First-principles data

- HfZrO4 (HZO) [No. 7], Mg_Hf-C_O pair, polar orthorhombic phase, Hf and Zr in alternate (001) planes, charge -2, on the O site with 2 Hf at 2.04 to 2.14 Å and 1 Zr at 2.17 Å, atom: Mg with 6 O at 1.98 to 2.40 Å and 1 C at 2.21 Å, part of the defect: r2SCAN ΔSCF (remark: such values missed their lab check, which had only other elements; the frozen core may make Mg's shifts 10 to 20% too large) core-level Mg 2p binding-energy shift (relative to Mg on Hf's site at charge -2) -0.38 eV, initial-state part of the Mg 2p shift (relative to Mg on Hf's site at charge -2) -0.18 eV, final-state (screening) part of the Mg 2p shift (relative to Mg on Hf's site at charge -2) -0.20 eV
- bixbyite In2O3 [Ia-3], Mg on In's site next to Sn on In's site, charge 0, on the In site with 6 O at 2.13 to 2.23 Å and the In site with 6 O at 2.18 Å, atom: Mg with 6 O at 2.07 to 2.30 Å, part of the defect: r2SCAN ΔSCF (remark: such values missed their lab check, which had only other elements; the frozen core may make Mg's shifts 10 to 20% too large) core-level Mg 2p binding-energy shift (relative to Mg on In's site at charge -1) 0.50 eV, initial-state part of the Mg 2p shift (relative to Mg on In's site at charge -1) 0.49 eV, final-state (screening) part of the Mg 2p shift (relative to Mg on In's site at charge -1) 0.01 eV
- rhombohedral LAO [No. 167], H_i-Mg_Al pair, charge -2, atom: Mg with 6 O at 1.99 to 2.06 Å and 1 H at 2.09 Å, part of the defect: r2SCAN ΔSCF (remark: such values missed their lab check, which had only other elements; the frozen core may make Mg's shifts 10 to 20% too large) core-level Mg 2p binding-energy shift (relative to Mg on Al's site at charge -1) 0.08 eV, initial-state part of the Mg 2p shift (relative to Mg on Al's site at charge -1) 0.08 eV, final-state (screening) part of the Mg 2p shift (relative to Mg on Al's site at charge -1) 0.00 eV
- zinc-blende indium(III) phosphide [No. 216], V_P-Mg_In pair, charge 0, atom: Mg with 3 P at 2.45 to 2.46 Å, part of the defect: r2SCAN ΔSCF (remark: such values missed their lab check, which had only other elements; one k-point can split like atoms by about 0.3 eV; the frozen core may make Mg's shifts 10 to 20% too large) core-level Mg 2p binding-energy shift (relative to Mg on In's site at charge -1) 0.91 eV, initial-state part of the Mg 2p shift (relative to Mg on In's site at charge -1) 0.95 eV, final-state (screening) part of the Mg 2p shift (relative to Mg on In's site at charge -1) -0.04 eV